Relaxed structures from a DFT study of these cases:
- a Ga dangling bond (backed by three N) with added OH near the interface of HfO2 on GaN(0001)
- a Ga dangling bond (backed by three N) near the interface of HfO2 on GaN(0001)

They can include metastable forms and reference structures, such as a clean host or a free molecule. Learned potentials proposed many of the starting structures, and made any amorphous part.

A periodic cell (Ga75H4Hf36N75O74), relaxed in r2SCAN:
264
Lattice="11.4785 0 0 -0.4415 11.47 0 0.3635 -0.1144 23.3649" pbc="T T T"
N 6.72 0.421 0.082
N 8.948 2.603 0.075
N 5.777 3.379 0.073
N 2.564 3.975 0.111
N 10.978 4.726 0.138
N 4.888 6.381 0.121
N 1.834 7.025 0.124
N 10.251 7.873 0.099
N 0.997 10.255 0.105
N 0.571 1.592 0.176
N 6.998 8.636 0.206
N 4.162 9.346 0.212
N 8.009 5.64 0.271
N 9.329 10.928 0.321
N 3.669 0.98 0.364
Ga 4.368 4.57 0.715
Ga 0.558 8.43 0.693
Ga 8.816 9.078 0.714
Ga 8.485 0.848 0.78
Ga 10.732 2.915 0.809
Ga 7.548 3.791 0.774
Ga 1.26 5.267 0.79
Ga 9.836 6.108 0.82
Ga 5.839 10.079 0.837
Ga 2.798 10.597 0.76
Ga 5.393 1.628 0.866
Ga 2.246 2.203 0.893
Ga 6.63 6.861 0.943
Ga 3.545 7.606 0.882
Ga -0.336 11.388 0.978
N 8.469 0.769 2.749
N 7.575 3.823 2.749
N 4.442 4.58 2.716
N 0.512 8.399 2.702
N 8.881 9.142 2.72
N 5.379 1.548 2.8
N 2.267 2.264 2.829
N 10.677 3.011 2.783
N 1.355 5.325 2.758
N 9.777 6.109 2.777
N 6.663 6.862 2.848
N 3.574 7.626 2.813
N 5.824 9.982 2.795
N 2.728 10.673 2.756
N -0.376 11.421 2.877
Ga 6.711 0.28 3.422
Ga 3.608 0.985 3.401
Ga 8.902 2.544 3.402
Ga 5.795 3.344 3.388
Ga 2.693 4.067 3.397
Ga 11.083 4.81 3.407
Ga 8.02 5.596 3.425
Ga 4.885 6.341 3.422
Ga 1.793 7.112 3.396
Ga 10.223 7.902 3.377
Ga 7.13 8.673 3.406
Ga 4.055 9.424 3.397
Ga 0.98 10.145 3.419
Ga 9.308 10.918 3.406
Ga 0.502 1.755 3.455
N 5.803 3.324 5.344
N 6.701 0.25 5.367
N 3.6 1 5.354
N 0.495 1.773 5.397
N 8.899 2.541 5.368
N 2.702 4.077 5.359
N 11.088 4.832 5.375
N 8.012 5.607 5.379
N 4.908 6.366 5.371
N 1.808 7.124 5.364
N 10.213 7.898 5.354
N 7.131 8.659 5.367
N 4.045 9.414 5.359
N 0.95 10.168 5.377
N 9.324 10.937 5.364
Ga 11.535 -0.021 5.992
Ga 8.463 0.753 6.004
Ga 5.37 1.525 5.961
Ga 2.274 2.281 5.975
Ga 10.659 3.056 6.027
Ga 7.573 3.819 5.988
Ga 4.472 4.585 5.986
Ga 1.373 5.344 6.007
Ga 9.778 6.121 6.014
Ga 6.675 6.881 6.004
Ga 3.577 7.638 5.995
Ga 0.489 8.393 6.019
Ga 8.89 9.162 6.02
Ga 5.806 9.931 5.993
Ga 2.72 10.685 5.988
N 11.536 0.001 7.948
N 5.38 1.512 7.902
N 2.276 2.287 7.92
N 7.583 3.821 7.94
N 4.485 4.588 7.93
N 5.798 9.923 7.946
N 2.711 10.69 7.937
N 8.466 0.746 7.959
N 10.672 3.068 8.001
N 1.375 5.349 7.977
N 9.772 6.127 7.987
N 6.669 6.889 7.969
N 3.571 7.639 7.96
N 0.476 8.398 7.984
N 8.887 9.175 7.987
Ga 3.613 1.016 8.525
Ga 5.806 3.294 8.526
Ga 2.725 4.064 8.543
Ga 6.688 0.233 8.566
Ga 0.531 1.77 8.592
Ga 8.892 2.532 8.572
Ga 11.09 4.866 8.642
Ga 7.996 5.613 8.59
Ga 4.898 6.369 8.596
Ga 1.811 7.136 8.61
Ga 7.118 8.672 8.627
Ga 4.034 9.422 8.585
Ga 0.938 10.198 8.564
Ga 9.352 10.955 8.627
Ga 10.188 7.905 8.662
N 3.635 1.024 10.446
N 6.698 0.215 10.507
N 8.896 2.521 10.536
N 5.815 3.277 10.451
N 2.761 4.056 10.48
N 7.972 5.61 10.541
N 4.016 9.428 10.542
N 0.932 10.213 10.501
N 0.564 1.785 10.569
N 4.869 6.373 10.565
N 1.783 7.135 10.595
N 7.105 8.687 10.594
N 9.373 10.972 10.599
N 11.095 4.886 10.658
N 10.162 7.926 10.65
Ga 8.434 0.723 11.141
Ga 5.391 1.51 11.127
Ga 2.373 2.287 11.13
Ga 10.674 3.052 11.079
Ga 7.546 3.803 11.06
Ga 4.523 4.542 11.126
Ga 1.464 5.293 11.14
Ga 0.466 8.472 11.144
Ga 2.703 10.739 11.082
Ga 6.654 6.901 11.165
Ga 3.552 7.67 11.194
Ga 5.754 9.955 11.233
Ga 11.584 0.002 11.251
Ga 9.688 6.143 11.32
Ga 8.836 9.217 11.289
O 5.367 1.283 12.917
O 10.627 2.816 12.928
O 7.53 3.704 12.925
O 4.812 4.229 12.947
O 2.066 5.269 12.945
O 2.512 11.034 12.866
O 8.266 0.739 13.038
O 2.513 2.407 13.015
O 6.384 6.892 13
O 0.603 8.637 13.019
O 0.313 0.05 13.13
O 9.236 6.304 13.085
O 3.356 7.872 13.078
O 8.593 9.603 13.125
O 5.663 9.881 13.089
H 9.439 9.88 13.503
Hf 8.848 2.504 13.928
Hf 1.509 7.032 13.902
Hf 0.714 1.904 13.983
Hf 6.457 5.097 14.102
Hf 3.988 0.806 14.172
Hf 5.08 7.994 14.211
Hf 3.342 4.324 14.334
Hf 1.285 10.19 14.365
Hf 6.999 10.897 14.414
O 4.695 6.019 14.633
O 11.427 5.969 14.678
O 8.99 4.153 15.045
Hf 9.424 6.214 15.029
O 6.706 8.943 15.049
O 1.932 0.782 15.136
O 3.171 10.421 15.143
O 1.504 3.385 15.197
O 10.506 1.808 15.336
O 4.014 2.506 15.443
O 2.405 5.898 15.422
O 5.712 0.352 15.486
O 1.468 8.278 15.486
O 7.886 1.831 15.626
O 7.427 6.319 15.595
O 6.05 4.079 15.778
O -0.143 10.162 15.788
O 8.543 10.674 15.82
O 9.689 7.945 16.245
O 4.267 8.355 16.166
Hf 0.681 4.918 16.32
Hf 10.696 0.169 16.667
Hf 6.063 2.191 16.683
Hf 7.807 8.818 16.687
Hf 4.281 10.391 16.843
Hf 9.317 3.119 16.907
O 9.977 5.264 16.873
Hf 2.536 2.187 17.021
Hf 2.957 7.095 17.028
Hf -0.004 8.588 17.194
O 6.27 10.122 17.215
O 4.638 5.826 17.312
O 2.421 4.33 17.356
Hf 6.665 5.45 17.437
O 0.854 1.175 17.53
O 0.713 6.568 17.506
O 7.521 3.465 17.645
O 11.373 3.556 17.567
O 3.581 0.495 17.662
O 6.882 7.483 17.94
O 2.012 8.864 17.899
O 9.794 1.417 18.035
O 4.436 2.808 18.097
O 10.638 10.204 18.189
O 6.126 0.898 18.338
O 8.222 9.547 18.689
Hf 3.819 4.692 18.802
O 8.424 5.799 18.831
Hf 10.4 5.63 18.852
O 4.414 9.865 18.858
O 3.067 6.697 19.089
O 10.448 7.66 19.124
Hf 11.537 2.254 19.172
Hf 6.399 10.553 19.202
O 2.135 2.71 19.313
O 5.854 4.856 19.266
Hf 4.338 1.128 19.603
O 10.085 3.723 19.621
Hf 7.923 7.572 19.737
Hf 2.853 8.937 19.718
Hf 9.658 10.47 19.954
O 11.41 0.563 20.302
O 2.343 10.734 20.344
O 8.372 0.164 20.441
O 6.442 8.907 20.452
O 5.552 2.497 20.683
O 1.344 5.113 20.726
O 5.719 0.057 20.754
O 1.352 7.9 20.847
O 3.89 4.682 20.961
O 9.045 8.741 21.02
O 10.053 5.904 21.074
O 4 7.923 21.125
Hf 6.151 4.402 21.166
O 6.893 6.449 21.194
O 11.175 9.866 21.246
O 2.963 1.49 21.33
O 11.67 2.844 21.282
O 7.935 3.417 21.264
Hf 10.847 7.829 21.303
Hf 2.135 3.338 21.436
Hf 2.633 6.431 21.4
Hf 7.099 1.341 21.499
Hf 1.442 -0.046 21.611
Hf 9.993 3.926 21.654
Hf 5.772 8.015 22.07
H 8.27 5.758 22.644
H 3.984 0.97 22.71
H 9.793 10.818 22.674

A periodic cell (Ga75H4Hf36N75O74), relaxed in r2SCAN:
264
Lattice="11.4785 0 0 -0.4415 11.47 0 0.3635 -0.1144 23.3649" pbc="T T T"
N 6.712 0.423 0.079
N 8.944 2.605 0.075
N 5.77 3.381 0.07
N 2.557 3.976 0.108
N 10.972 4.726 0.138
N 4.88 6.384 0.12
N 1.825 7.026 0.12
N 10.243 7.875 0.099
N 0.989 10.256 0.105
N 0.562 1.592 0.18
N 6.989 8.639 0.204
N 4.154 9.349 0.21
N 8.001 5.642 0.271
N 9.321 10.929 0.32
N 3.662 0.981 0.366
Ga 4.361 4.572 0.713
Ga 0.55 8.431 0.692
Ga 8.808 9.08 0.713
Ga 8.477 0.85 0.778
Ga 10.727 2.916 0.812
Ga 7.541 3.793 0.772
Ga 1.253 5.268 0.788
Ga 9.828 6.109 0.818
Ga 5.83 10.082 0.835
Ga 2.79 10.6 0.76
Ga 5.386 1.631 0.864
Ga 2.238 2.204 0.892
Ga 6.622 6.863 0.941
Ga 3.536 7.608 0.879
Ga -0.344 11.389 0.979
N 8.46 0.773 2.747
N 7.566 3.825 2.747
N 4.433 4.583 2.714
N 0.503 8.402 2.701
N 8.872 9.145 2.719
N 5.371 1.551 2.798
N 2.258 2.267 2.828
N 10.668 3.014 2.784
N 1.346 5.328 2.755
N 9.768 6.111 2.775
N 6.654 6.865 2.846
N 3.564 7.629 2.81
N 5.815 9.985 2.793
N 2.718 10.677 2.754
N -0.385 11.424 2.878
Ga 6.703 0.283 3.42
Ga 3.6 0.988 3.399
Ga 8.893 2.547 3.402
Ga 5.787 3.347 3.386
Ga 2.685 4.07 3.395
Ga 11.075 4.813 3.406
Ga 8.012 5.599 3.422
Ga 4.875 6.344 3.419
Ga 1.784 7.114 3.394
Ga 10.214 7.905 3.375
Ga 7.121 8.676 3.404
Ga 4.045 9.427 3.395
Ga 0.971 10.148 3.418
Ga 9.298 10.921 3.405
Ga 0.493 1.758 3.455
N 5.794 3.328 5.343
N 6.692 0.255 5.364
N 3.591 1.004 5.352
N 0.485 1.777 5.397
N 8.889 2.545 5.369
N 2.692 4.081 5.357
N 11.078 4.836 5.374
N 8.003 5.611 5.376
N 4.897 6.369 5.368
N 1.798 7.127 5.361
N 10.203 7.902 5.352
N 7.12 8.663 5.365
N 4.033 9.418 5.355
N 0.94 10.172 5.376
N 9.313 10.942 5.364
Ga 11.525 -0.017 5.99
Ga 8.452 0.757 6.004
Ga 5.361 1.529 5.96
Ga 2.264 2.285 5.973
Ga 10.65 3.061 6.027
Ga 7.564 3.824 5.988
Ga 4.462 4.588 5.983
Ga 1.363 5.348 6.006
Ga 9.768 6.124 6.011
Ga 6.665 6.883 5.998
Ga 3.567 7.642 5.992
Ga 0.479 8.397 6.016
Ga 8.88 9.166 6.017
Ga 5.794 9.936 5.987
Ga 2.71 10.69 5.987
N 11.525 0.006 7.947
N 5.371 1.517 7.902
N 2.266 2.291 7.918
N 7.573 3.828 7.94
N 4.474 4.591 7.927
N 5.783 9.93 7.937
N 2.7 10.696 7.935
N 8.454 0.752 7.961
N 10.661 3.074 8.002
N 1.363 5.353 7.976
N 9.761 6.133 7.984
N 6.658 6.889 7.962
N 3.56 7.644 7.957
N 0.466 8.404 7.98
N 8.874 9.181 7.984
Ga 3.603 1.022 8.525
Ga 5.796 3.299 8.524
Ga 2.713 4.068 8.541
Ga 6.675 0.235 8.567
Ga 0.521 1.776 8.591
Ga 8.881 2.538 8.571
Ga 11.077 4.874 8.645
Ga 7.987 5.619 8.591
Ga 4.886 6.373 8.591
Ga 1.8 7.141 8.607
Ga 7.099 8.677 8.612
Ga 4.024 9.427 8.584
Ga 0.927 10.204 8.563
Ga 9.341 10.96 8.622
Ga 10.178 7.911 8.655
N 3.625 1.03 10.446
N 5.807 3.283 10.449
N 6.686 0.216 10.511
N 8.886 2.53 10.537
N 2.749 4.061 10.476
N 7.964 5.62 10.547
N 4.005 9.433 10.539
N 0.921 10.221 10.499
N 0.553 1.792 10.565
N 4.856 6.376 10.56
N 1.77 7.141 10.59
N 10.152 7.939 10.64
N 7.081 8.691 10.567
N 9.364 10.983 10.6
N 11.079 4.899 10.665
Ga 8.421 0.732 11.134
Ga 5.381 1.516 11.128
Ga 2.361 2.293 11.129
Ga 10.666 3.06 11.079
Ga 7.536 3.812 11.062
Ga 4.511 4.547 11.12
Ga 1.452 5.3 11.138
Ga 0.455 8.48 11.143
Ga 2.694 10.744 11.079
Ga 6.637 6.911 11.153
Ga 3.539 7.675 11.188
Ga 8.823 9.237 11.249
Ga 5.741 9.955 11.247
Ga 11.577 0.008 11.256
Ga 9.675 6.166 11.328
O 5.37 1.303 12.919
O 10.625 2.818 12.926
O 7.538 3.723 12.93
O 4.809 4.239 12.938
O 2.06 5.27 12.941
O 2.524 11.032 12.865
O 8.289 0.718 13.032
O 2.511 2.424 13.014
O 6.392 6.926 12.997
O 0.615 8.637 13.012
O 0.35 0.076 13.12
O 9.225 6.4 13.099
O 3.349 7.866 13.071
O 8.463 9.55 13.078
O 5.603 9.893 13.109
H 8.239 8.677 13.431
Hf 8.845 2.503 13.921
Hf 1.506 7.035 13.902
Hf 0.714 1.911 13.984
Hf 6.44 5.115 14.098
Hf 3.994 0.799 14.17
Hf 5.063 8.018 14.208
Hf 3.334 4.321 14.323
Hf 1.268 10.197 14.354
Hf 7.024 10.899 14.409
O 4.69 6.033 14.62
O 11.429 5.956 14.675
O 9.034 4.143 15.04
Hf 9.436 6.205 15.046
O 6.758 8.92 15.017
O 1.938 0.793 15.136
O 3.154 10.417 15.148
O 1.51 3.388 15.204
O 10.504 1.802 15.336
O 4.019 2.505 15.439
O 2.407 5.895 15.422
O 5.708 0.345 15.483
O 1.462 8.273 15.485
O 7.879 1.826 15.608
O 7.436 6.302 15.59
O 6.051 4.081 15.766
O -0.127 10.168 15.807
O 8.531 10.682 15.849
O 9.689 7.942 16.247
O 4.275 8.359 16.157
Hf 0.685 4.92 16.328
Hf 10.693 0.164 16.665
Hf 6.057 2.191 16.671
Hf 7.81 8.824 16.697
Hf 4.268 10.399 16.842
Hf 9.325 3.115 16.905
O 9.975 5.264 16.888
Hf 2.532 2.187 17.013
Hf 2.961 7.098 17.022
Hf 0 8.59 17.196
O 6.256 10.103 17.206
O 4.641 5.824 17.305
O 2.417 4.332 17.366
Hf 6.668 5.444 17.435
O 0.853 1.173 17.531
O 0.715 6.572 17.508
O 7.523 3.461 17.631
O 11.376 3.553 17.568
O 3.573 0.499 17.662
O 6.887 7.475 17.935
O 2.015 8.867 17.893
O 9.797 1.418 18.036
O 4.439 2.813 18.087
O 10.629 10.2 18.195
O 6.115 0.89 18.324
O 8.211 9.548 18.693
Hf 3.821 4.696 18.799
O 8.421 5.792 18.844
Hf 10.398 5.626 18.864
O 4.407 9.861 18.854
O 3.072 6.702 19.082
O 10.44 7.657 19.129
Hf 11.54 2.249 19.171
Hf 6.386 10.551 19.195
O 2.15 2.689 19.312
O 5.856 4.855 19.263
Hf 4.325 1.14 19.596
O 10.085 3.716 19.624
Hf 7.916 7.57 19.738
Hf 2.847 8.939 19.716
Hf 9.649 10.47 19.956
O 11.398 0.564 20.308
O 2.327 10.733 20.339
O 8.361 0.164 20.438
O 6.431 8.905 20.448
O 5.707 0.06 20.745
O 5.545 2.501 20.676
O 1.351 5.106 20.704
O 1.343 7.895 20.84
O 3.892 4.686 20.96
O 9.036 8.74 21.022
O 10.057 5.897 21.081
O 3.99 7.925 21.126
Hf 6.15 4.403 21.164
O 6.886 6.45 21.196
O 11.167 9.865 21.248
O 2.96 1.484 21.338
O 11.677 2.845 21.282
O 7.931 3.414 21.263
Hf 10.839 7.83 21.304
Hf 2.14 3.336 21.431
Hf 2.626 6.431 21.395
Hf 7.089 1.339 21.494
Hf 1.435 -0.045 21.613
Hf 9.992 3.918 21.657
Hf 5.763 8.017 22.07
H 8.265 5.758 22.643
H 3.975 0.971 22.711
H 9.787 10.819 22.674

A periodic cell (Ga75H4Hf36N75O74), relaxed in HSE06:
264
Lattice="11.4785 0 0 -0.4415 11.47 0 0.3635 -0.1144 23.3649" pbc="T T T"
N 6.717 0.428 0.09
N 8.949 2.606 0.093
N 5.774 3.388 0.082
N 2.564 3.981 0.122
N 4.881 6.396 0.14
N 1.83 7.028 0.145
N 10.247 7.876 0.108
N 0.991 10.259 0.12
N 0.569 1.597 0.2
N 10.973 4.724 0.158
N 6.993 8.642 0.217
N 4.158 9.351 0.225
N 8.002 5.644 0.284
N 9.327 10.932 0.336
N 3.663 0.987 0.371
Ga 4.366 4.578 0.722
Ga 0.551 8.433 0.703
Ga 8.814 9.082 0.725
Ga 8.482 0.851 0.792
Ga 10.731 2.917 0.83
Ga 7.545 3.795 0.78
Ga 1.256 5.267 0.801
Ga 9.83 6.111 0.827
Ga 5.834 10.085 0.846
Ga 2.791 10.605 0.769
Ga 5.388 1.636 0.869
Ga 2.243 2.208 0.906
Ga 3.54 7.614 0.9
Ga 6.627 6.867 0.954
Ga -0.339 11.392 0.99
N 4.438 4.587 2.723
N 0.507 8.404 2.711
N 8.876 9.147 2.729
N 8.464 0.775 2.758
N 5.374 1.554 2.803
N 2.264 2.27 2.84
N 10.672 3.016 2.798
N 7.569 3.827 2.756
N 1.35 5.329 2.767
N 9.772 6.113 2.784
N 3.568 7.633 2.826
N 5.82 9.988 2.801
N 2.723 10.68 2.763
N 6.659 6.868 2.857
N -0.38 11.426 2.889
Ga 6.706 0.287 3.425
Ga 3.605 0.991 3.405
Ga 8.896 2.549 3.409
Ga 5.791 3.349 3.391
Ga 2.69 4.074 3.403
Ga 11.078 4.815 3.414
Ga 8.016 5.601 3.428
Ga 4.88 6.347 3.427
Ga 1.787 7.117 3.401
Ga 10.218 7.907 3.381
Ga 7.125 8.678 3.411
Ga 4.05 9.431 3.402
Ga 0.976 10.15 3.424
Ga 9.304 10.923 3.412
Ga 0.498 1.76 3.463
N 5.799 3.329 5.348
N 6.696 0.258 5.369
N 3.597 1.007 5.357
N 0.49 1.779 5.403
N 8.893 2.547 5.375
N 2.697 4.084 5.363
N 11.082 4.838 5.38
N 8.008 5.612 5.381
N 4.902 6.371 5.374
N 1.802 7.129 5.367
N 10.208 7.904 5.357
N 7.125 8.665 5.37
N 4.038 9.421 5.36
N 0.946 10.174 5.38
N 9.318 10.944 5.369
Ga 11.53 -0.016 5.99
Ga 8.456 0.759 6.006
Ga 5.366 1.532 5.963
Ga 2.27 2.287 5.974
Ga 10.654 3.062 6.028
Ga 7.567 3.826 5.99
Ga 4.467 4.59 5.986
Ga 1.367 5.349 6.007
Ga 9.772 6.126 6.013
Ga 6.67 6.885 6
Ga 3.572 7.644 5.993
Ga 0.484 8.399 6.017
Ga 8.884 9.168 6.018
Ga 5.799 9.938 5.989
Ga 2.715 10.692 5.989
N 11.53 0.007 7.946
N 5.376 1.519 7.904
N 2.271 2.292 7.918
N 7.577 3.83 7.942
N 4.479 4.592 7.929
N 5.788 9.931 7.938
N 2.706 10.698 7.936
N 8.459 0.754 7.961
N 10.665 3.075 8.002
N 1.367 5.355 7.976
N 9.765 6.135 7.985
N 6.664 6.89 7.963
N 3.566 7.645 7.956
N 0.472 8.406 7.979
N 8.879 9.182 7.984
Ga 3.608 1.023 8.522
Ga 5.802 3.3 8.525
Ga 2.718 4.07 8.536
Ga 6.68 0.236 8.565
Ga 0.526 1.777 8.585
Ga 8.885 2.54 8.569
Ga 11.082 4.875 8.641
Ga 7.993 5.62 8.59
Ga 4.892 6.375 8.588
Ga 1.806 7.143 8.602
Ga 10.185 7.913 8.65
Ga 7.104 8.677 8.608
Ga 4.028 9.429 8.581
Ga 0.933 10.206 8.559
Ga 9.347 10.963 8.617
N 3.629 1.033 10.443
N 6.691 0.214 10.508
N 8.889 2.531 10.534
N 5.815 3.284 10.451
N 2.752 4.064 10.47
N 7.971 5.62 10.546
N 4.01 9.433 10.536
N 0.929 10.222 10.493
N 0.559 1.793 10.555
N 4.861 6.377 10.555
N 1.776 7.143 10.582
N 10.161 7.943 10.633
N 7.087 8.688 10.562
N 9.37 10.986 10.594
N 11.083 4.898 10.658
Ga 8.427 0.733 11.127
Ga 5.385 1.515 11.123
Ga 2.364 2.296 11.12
Ga 10.672 3.059 11.068
Ga 7.543 3.814 11.064
Ga 4.513 4.547 11.109
Ga 1.455 5.303 11.126
Ga 6.641 6.908 11.149
Ga 0.464 8.482 11.135
Ga 2.7 10.747 11.076
Ga 11.584 0.01 11.245
Ga 3.544 7.675 11.182
Ga 8.83 9.238 11.234
Ga 5.747 9.951 11.236
Ga 9.683 6.17 11.32
O 5.372 1.294 12.91
O 10.631 2.795 12.909
O 7.55 3.728 12.937
O 4.793 4.236 12.93
O 2.045 5.277 12.932
O 2.537 11.031 12.864
O 8.294 0.713 13.027
O 2.505 2.434 13.004
O 6.392 6.908 12.993
O 0.636 8.637 13.003
O 0.365 0.073 13.107
O 9.257 6.414 13.091
O 3.362 7.857 13.066
O 8.466 9.545 13.065
O 5.621 9.875 13.101
H 8.27 8.671 13.422
Hf 8.858 2.497 13.915
Hf 1.513 7.038 13.904
Hf 0.717 1.905 13.976
Hf 6.413 5.099 14.092
Hf 4.003 0.796 14.17
Hf 5.072 8.006 14.207
Hf 3.311 4.312 14.307
Hf 1.276 10.202 14.347
Hf 7.034 10.869 14.38
O 4.684 6.028 14.618
O 11.438 5.971 14.688
O 9.127 4.127 15.025
Hf 9.441 6.202 15.036
O 6.772 8.905 15.024
O 1.946 0.792 15.124
O 3.162 10.429 15.149
O 1.504 3.387 15.197
O 10.515 1.78 15.32
O 4.014 2.499 15.432
O 2.407 5.889 15.416
O 5.726 0.344 15.478
O 1.468 8.281 15.479
O 7.897 1.857 15.613
O 7.444 6.243 15.564
O 6.041 4.067 15.767
O -0.117 10.17 15.803
O 8.53 10.69 15.843
O 4.272 8.36 16.149
O 9.688 7.942 16.239
Hf 0.685 4.92 16.327
Hf 10.71 0.168 16.664
Hf 6.075 2.19 16.669
Hf 7.831 8.857 16.707
Hf 4.275 10.398 16.842
Hf 9.331 3.116 16.89
O 9.962 5.279 16.896
Hf 2.548 2.187 17.007
Hf 2.964 7.091 17.021
Hf 0.008 8.583 17.182
O 6.255 10.097 17.218
O 4.643 5.827 17.314
O 2.425 4.322 17.353
Hf 6.67 5.441 17.427
O 0.861 1.19 17.527
O 0.734 6.573 17.489
O 7.531 3.469 17.623
O 11.363 3.569 17.576
O 3.578 0.499 17.668
O 6.922 7.466 17.91
O 2.02 8.851 17.896
O 9.811 1.426 18.024
O 4.44 2.803 18.09
O 10.619 10.189 18.181
O 6.119 0.884 18.325
O 8.206 9.545 18.706
Hf 3.821 4.69 18.801
Hf 10.374 5.619 18.868
O 8.408 5.783 18.872
O 4.4 9.87 18.857
O 3.068 6.687 19.087
O 10.468 7.642 19.131
Hf 11.545 2.253 19.172
Hf 6.383 10.544 19.206
O 2.143 2.731 19.327
O 5.855 4.845 19.257
Hf 4.351 1.136 19.591
O 10.101 3.716 19.646
Hf 7.897 7.568 19.744
Hf 2.851 8.917 19.721
Hf 9.656 10.462 19.955
O 11.414 0.551 20.289
O 8.369 0.154 20.442
O 6.423 8.892 20.45
O 2.321 10.694 20.362
O 5.724 0.06 20.745
O 5.565 2.491 20.68
O 1.355 5.102 20.784
O 1.356 7.884 20.862
O 3.902 4.679 20.961
O 9.042 8.72 21.007
O 10.066 5.891 21.091
O 3.996 7.917 21.137
Hf 6.162 4.393 21.153
O 6.875 6.446 21.209
O 2.963 1.465 21.325
O 11.682 2.823 21.292
O 7.942 3.401 21.279
Hf 10.845 7.819 21.303
O 11.155 9.861 21.26
Hf 2.144 3.326 21.439
Hf 2.639 6.424 21.428
Hf 7.106 1.336 21.499
Hf 1.439 -0.057 21.61
Hf 10.013 3.914 21.673
Hf 5.762 8.014 22.088
H 3.966 0.978 22.718
H 8.266 5.759 22.658
H 9.797 10.816 22.692
